First-principles data

* α-cristobalite SiO2(101) with 4.9 Q3 silanols (single Si-OH) per nm², reaction O-AlMe(OiPr)* + NH3 → O-Al(NH2)(OiPr)* + CH4 (co-reactant's ligand exchange; following O-H* + AlMe2(OiPr) → O-AlMe(OiPr)* + CH4; the grafted Al is bonded to one O and one OH of the surface), periodic surface cell, 1.63 nm²: r2SCAN+rVV10 (remark: this method missed its lab check on barriers) Ea from the adsorbed state 1.59 eV, transition-state energy relative to the separated reactants 0.74 eV, reverse barrier height with respect to the products in their adsorbed state 1.64 eV
* Si(110):F (1 F per top Si), etch step (*Si)(*SiF)SiF2 + HF(g) → (*Si)SiF3 + *SiHF (HF breaking the Si-Si chain bond; once the site has reacted with 1 F2), supercell cross-section 1.25 nm²: r2SCAN+rVV10 (remark: this method missed its lab check on barriers) Ea (from the adsorbed state) 1.51 eV, transition-state energy relative to the separated reactants 1.19 eV, reverse activation energy 2.33 eV, overall Ea (max. rise from any state to a later state) 1.51 eV